First-principles data

Within r²SCAN+rVV10, a free-standing (101) film of 6 cation layers cut from tetragonal (P42/nmc) Hf0.5Zr0.5O2 (indexed on a 3.6 × 3.6 × 5.2 Å cell, Hf and Zr in alternate planes, bare, doped with 1 La for Hf and 1 F for O per 45 Å² cell, dopants in the outermost cation layer) (remark: not checked against measurements; the doped film is only metastable) is found to have a shortest distance from La to F of 3.61 Å and a mean change in the bond vectors far from the dopants of 0.01 Å.